Calculated properties

La2Pt6P3 (I41/amd) by r²SCAN -> ε_2^inter(0.5 eV) 54, ε_2^inter(0.75 eV) 29, ε_2^inter(1 eV) 21, ε_2^inter(1.25 eV) 18, ε_2^inter(1.5 eV) 18, ε_2^inter(2 eV) 16
ScMg2Pd9 (P4/mmm) by r²SCAN -> ε_2^inter(3 eV) 10, ε_2^inter(5 eV) 5.6
tetragonal Pd-In-Bi compound Pd9In2Bi (P4/mmm) by r²SCAN -> ε_2^inter(3 eV) 12, ε_2^inter(5 eV) 5.3
La2Cu4Ga3Sn (P-4m2) by r²SCAN -> ε_2^inter(0.5 eV) 61, ε_2^inter(0.75 eV) 38, ε_2^inter(1 eV) 27, ε_2^inter(1.25 eV) 22, ε_2^inter(1.5 eV) 21, ε_2^inter(2 eV) 16
tetragonal Mg-Au-Ga compound MgAu6Ga (P4/mmm) by r²SCAN -> ε_2^inter(0.5 eV) 106, ε_2^inter(0.75 eV) 37, ε_2^inter(1 eV) 18, ε_2^inter(1.25 eV) 9.9, ε_2^inter(1.5 eV) 7.4, ε_2^inter(2 eV) 9.6
orthorhombic titanium rhodium silicide Ti3RhSi3 (Cmcm) by r²SCAN -> ε_2^inter(3 eV) 13, ε_2^inter(5 eV) 9.6
Sr2Cu4Sn3Ge (P-4m2) by r²SCAN -> ε_2^inter(0.5 eV) 56, ε_2^inter(0.75 eV) 29, ε_2^inter(1 eV) 26, ε_2^inter(1.25 eV) 20, ε_2^inter(1.5 eV) 14, ε_2^inter(2 eV) 7.8
monoclinic Sc-Ru compound Sc5Ru2 (C2/c) by r²SCAN -> ε_2^inter(3 eV) 18, ε_2^inter(5 eV) 7.4
Sc3Co2Si7 (Cmmm) by r²SCAN -> ε_2^inter(0.5 eV) 60, ε_2^inter(0.75 eV) 38, ε_2^inter(1 eV) 28, ε_2^inter(1.25 eV) 23, ε_2^inter(1.5 eV) 26, ε_2^inter(2 eV) 25
NiPt2In4 (R-3m) by r²SCAN -> ε_2^inter(3 eV) 12, ε_2^inter(5 eV) 5.1
rhombohedral La-Rh-Ag compound La2RhAg (R3m) by r²SCAN -> ε_2^inter(0.5 eV) 78, ε_2^inter(0.75 eV) 38, ε_2^inter(1 eV) 30, ε_2^inter(1.25 eV) 18, ε_2^inter(1.5 eV) 20, ε_2^inter(2 eV) 17
orthorhombic aluminum germanide AlGe (Cmc2_1) by r²SCAN -> ε_2^inter(0.5 eV) 6.9, ε_2^inter(0.75 eV) 3.9, ε_2^inter(1 eV) 2.8, ε_2^inter(1.25 eV) 1.7, ε_2^inter(1.5 eV) 3.9, ε_2^inter(2 eV) 9.0
tetragonal AsIn2Sb (P-4m2) by r2SCAN+rVV10 -> ε_2^inter(0.5 eV) 2.9, ε_2^inter(0.75 eV) 2.9, ε_2^inter(1 eV) 3.0, ε_2^inter(1.25 eV) 3.4, ε_2^inter(1.5 eV) 4.7, ε_2^inter(2 eV) 10
CaNiIrGe2 (I-4m2) by r²SCAN -> ε_2^inter(0.5 eV) 48, ε_2^inter(0.75 eV) 33, ε_2^inter(1 eV) 26, ε_2^inter(1.25 eV) 20, ε_2^inter(1.5 eV) 16, ε_2^inter(2 eV) 11
monoclinic gold gallium tin antimonide Au4GaSn2Sb (P2/m) by r²SCAN -> ε_2^inter(0.5 eV) 112, ε_2^inter(0.75 eV) 47, ε_2^inter(1 eV) 33, ε_2^inter(1.25 eV) 23, ε_2^inter(1.5 eV) 21, ε_2^inter(2 eV) 22
monoclinic Y-Pd-Zn compound Y2Pd2Zn3 (C2/m) by r²SCAN -> ε_2^inter(3 eV) 7.5, ε_2^inter(5 eV) 6.2
YSc2Ir9 (R-3m) by r²SCAN -> ε_2^inter(3 eV) 18, ε_2^inter(5 eV) 9.0
monoclinic AsPtTe2Y4 (P2/m) by r2SCAN+rVV10 -> ε_2^inter(0.5 eV) 37, ε_2^inter(0.75 eV) 21, ε_2^inter(1 eV) 7.9, ε_2^inter(1.25 eV) 4.9, ε_2^inter(1.5 eV) 4.0, ε_2^inter(2 eV) 3.3
tetragonal Ag-Zn compound Ag3Zn (I4/mmm) by r²SCAN -> ε_2^inter(0.5 eV) 42, ε_2^inter(0.75 eV) 8.8, ε_2^inter(1 eV) 3.6, ε_2^inter(1.25 eV) 2.0, ε_2^inter(1.5 eV) 1.3, ε_2^inter(2 eV) 0.80
trigonal Ni-Ir-Sn compound NiIrSn2 (P-3m1) by r²SCAN -> ε_2^inter(0.5 eV) 15, ε_2^inter(0.75 eV) 11, ε_2^inter(1 eV) 25, ε_2^inter(1.25 eV) 22, ε_2^inter(1.5 eV) 19, ε_2^inter(2 eV) 13
tetragonal La-Ag-In-Al compound La2Ag3In4Al (P-4m2) by r²SCAN -> ε_2^inter(0.5 eV) 68, ε_2^inter(0.75 eV) 32, ε_2^inter(1 eV) 20, ε_2^inter(1.25 eV) 20, ε_2^inter(1.5 eV) 25, ε_2^inter(2 eV) 16
Sc2MgIr2 (Immm) by r²SCAN -> ε_2^inter(3 eV) 16, ε_2^inter(5 eV) 8.3
tetragonal Rh-Au compound RhAu4 (I4/m) by r²SCAN -> ε_2^inter(0.5 eV) 45, ε_2^inter(0.75 eV) 30, ε_2^inter(1 eV) 22, ε_2^inter(1.25 eV) 22, ε_2^inter(1.5 eV) 38, ε_2^inter(2 eV) 30
tetragonal Ca-Pd-Ag compound CaPd2Ag4 (I4/mmm) by r²SCAN -> ε_2^inter(0.5 eV) 43, ε_2^inter(0.75 eV) 50, ε_2^inter(1 eV) 35, ε_2^inter(1.25 eV) 26, ε_2^inter(1.5 eV) 21, ε_2^inter(2 eV) 11